Computed values

crystal	space group	system	theory	result
Hf2 Ir2 Sn1	P4/mbm	recoil-free γ-ray resonance absorption by iridium-193	r2SCAN	Ir quadrupole splitting -2.40 mm/s; zz component of the Ir electric-field-gradient tensor in its principal axis system -15.2 ×10²¹ V/m²; electric field gradient asymmetry η at the iridium nucleus 0.37
Au1 Ga2 Ni2	P4/mbm	recoil-free γ-ray resonance absorption by gold-197	r2SCAN	Au quadrupole splitting -0.36 mm/s; zz component of the Au electric-field-gradient tensor in its principal axis system -3.43 ×10²¹ V/m²; electric field gradient asymmetry η at the gold nucleus 0.00
Nb2Au2Al	Cmmm	197Au Mössbauer spectrum	r2SCAN	Au quadrupole splitting 2.51 mm/s; zz component of the Au electric-field-gradient tensor in its principal axis system 22.6 ×10²¹ V/m²; electric field gradient asymmetry η at the gold nucleus 0.55
Ir1 K2 Nd2 O7	R-3c	recoil-free γ-ray resonance absorption by iridium-193	r2SCAN	Ir quadrupole splitting 0.96 mm/s; zz component of the Ir electric-field-gradient tensor in its principal axis system 6.21 ×10²¹ V/m²; electric field gradient asymmetry η at the iridium nucleus 0.03
Au1 Cs1 H4	C2/c	recoil-free γ-ray resonance absorption by gold-197	r2SCAN	Au quadrupole splitting 10.39 mm/s; zz component of the Au electric-field-gradient tensor in its principal axis system 97.9 ×10²¹ V/m²; electric field gradient asymmetry η at the gold nucleus 0.01
C16H18AuCl2NO2	P-1	recoil-free γ-ray resonance absorption by gold-197	r2SCAN+rVV10	Au quadrupole splitting 4.43 mm/s; zz component of the Au electric-field-gradient tensor in its principal axis system 40.7 ×10²¹ V/m²; electric field gradient asymmetry η at the gold nucleus 0.40
Cs4AuI2Br	P2/m	197Au Mössbauer spectrum	r2SCAN+rVV10	Au quadrupole splitting -0.13 mm/s; zz component of the Au electric-field-gradient tensor in its principal axis system -1.26 ×10²¹ V/m²; electric field gradient asymmetry η at the gold nucleus 0.05
La2NiIrB2N2	P-4m2	193Ir Mössbauer spectrum	r2SCAN	Ir quadrupole splitting 5.54 mm/s; zz component of the Ir electric-field-gradient tensor in its principal axis system 35.9 ×10²¹ V/m²; electric field gradient asymmetry η at the iridium nucleus 0.00
Ir1 La1 P2 Pd1	P4/nmm	recoil-free γ-ray resonance absorption by iridium-193	r2SCAN	Ir quadrupole splitting -1.13 mm/s; zz component of the Ir electric-field-gradient tensor in its principal axis system -7.35 ×10²¹ V/m²; electric field gradient asymmetry η at the iridium nucleus 0.00
Au1 Ga1 O1 Y4	Cmcm	recoil-free γ-ray resonance absorption by gold-197	r2SCAN	Au quadrupole splitting 5.49 mm/s; zz component of the Au electric-field-gradient tensor in its principal axis system 51.7 ×10²¹ V/m²; electric field gradient asymmetry η at the gold nucleus 0.04
MgNb2Ir2	P4/mbm	193Ir Mössbauer spectrum	r2SCAN	Ir quadrupole splitting -0.52 mm/s; zz component of the Ir electric-field-gradient tensor in its principal axis system -3.25 ×10²¹ V/m²; electric field gradient asymmetry η at the iridium nucleus 0.48
Ag1 Au2 Ba3	Cmmm	recoil-free γ-ray resonance absorption by gold-197	r2SCAN	Au quadrupole splitting -0.27 mm/s; zz component of the Au electric-field-gradient tensor in its principal axis system -2.52 ×10²¹ V/m²; electric field gradient asymmetry η at the gold nucleus 0.40